DFT results

We ran r2SCAN on a D022 TiAl3(1 1 2) slab and found that its surface energy σ is 1.62 J/m².
We ran r2SCAN on a MgHf3B8(0001) slab [P6/mmm, no. 191] and found that its surface energy σ is 3.64 J/m².
When the (11-26) surface of ThNiCu2 [R-3m] (no spin) is calculated with r2SCAN, the surface energy σ is 1.38 J/m².
We ran r2SCAN on the (213) surface of FeCo2Ga4 [I4/mmm] and found that its surface energy σ is 1.52 J/m².
When an YSn2Ge(0 1 0) slab [Cmcm, no. 63] is calculated with r2SCAN, the surface energy σ is 0.85 J/m².
When a Sc2Zr3CoNi4Sn5(1 0 -2) slab [C2, no. 5] is calculated with r2SCAN, the surface energy σ is 1.69 J/m².
When the (001) surface of Cs2W2O7 [Cmce] is calculated with r2SCAN+U+rVV10 (remark: may be polar), the surface energy σ is 0.92 J/m².
When a Rh3In5SiTe(3 1 1) slab [Fmm2, no. 42] is calculated with PBEsol, the surface energy σ is 1.02 J/m².
We ran r2SCAN+D4 on a LaBiOS2(0 1 0) slab [Pmn2_1, no. 31] and found that its surface energy σ is 0.25 J/m².
We ran r2SCAN+rVV10 on an Ac6AgS5(0 0 1) slab [P4/mmm, no. 123] and found that its surface energy σ is 0.77 J/m².
When a LaTa3N6(1 0 -2) slab [P2_1/m, no. 11] is calculated with r2SCAN, the surface energy σ is 1.18 J/m².
We ran r2SCAN on the (10-10) surface of CuAs [P63/mmc] and found that its surface energy σ is 0.54 J/m².
When a Rh2Si3Te3(10-11) slab [R-3, no. 148] is calculated with r2SCAN+rVV10 (remark: may be polar), the surface energy σ is 1.00 J/m².
We ran r2SCAN on the (110) surface of Ruddlesden–Popper Sr3Ti2O7 [I4/mmm] and found that its surface energy σ is 1.08 J/m².
When a Na3As(1 0 0) slab [Fm-3m, no. 225] is calculated with r2SCAN+rVV10, the surface energy σ is 0.46 J/m².
When an As4S6(2 1 1) slab [Fd-3m, no. 227] is calculated with r2SCAN+rVV10, the surface energy σ is 0.08 J/m².
When the (001) surface of InAlCl4 [P21/c] is calculated with r2SCAN, the surface energy σ is 0.05 J/m².
When an Y3Pd4(11-20) slab [R-3, no. 148] is calculated with r2SCAN, the surface energy σ is 1.29 J/m².
When the (110) surface of stannite Cu2ZnGeS4 [I-42m] is calculated with r2SCAN (remark: may be polar), the surface energy σ is 0.62 J/m².
When a Sn5O6(2 -1 0) slab [P-1, no. 2] is calculated with r2SCAN, the surface energy σ is 0.42 J/m².
We ran r2SCAN+U+rVV10 on the (0001) surface of Ni(NO3)2 [P-3] and found that its surface energy σ is 0.19 J/m².
When the (310) surface of In3TaTe4 [I-43m] is calculated with r2SCAN, the surface energy σ is 0.12 J/m².
We ran r2SCAN on the (0001) surface of Ni3Cu2Al4Ge2 [P-3m1] (no spin) and found that its surface energy σ is 0.20 J/m².
We ran r2SCAN+rVV10 on a La4Ac2CuW2O13Cl5(1 -1 0) slab [P-1, no. 2] and found that its surface energy σ is 0.78 J/m².
We ran r2SCAN on a perovskite ScCrO3(1 0 0) slab and found that its surface energy σ is 1.90 J/m².
We ran r2SCAN+rVV10 on an As2TeSe2(4 0 1) slab [C2/m, no. 12] and found that its surface energy σ is 0.22 J/m².
When an anti-K2NiF4-type Ca4P2O(1 0 1) slab is calculated with r2SCAN+rVV10, the surface energy σ is 0.94 J/m².
We ran r2SCAN on an AgMg26Se26At(0 1 0) slab [Cm, no. 8] and found that its surface energy σ is 0.51 J/m².
We ran r2SCAN on a CsLi4BaSrLaAl12N16(2 1 0) slab [I-4, no. 82] and found that its surface energy σ is 1.30 J/m².
When an AcGaO3(1 2 1) slab [Imma, no. 74] is calculated with r2SCAN, the surface energy σ is 1.27 J/m².
When the (012) surface of Tb5Ag2Sb [Pna21] is calculated with r2SCAN+rVV10, the surface energy σ is 1.28 J/m².
We ran r2SCAN on the (112) surface of ReCoP [Pnma] and found that its surface energy σ is 2.02 J/m².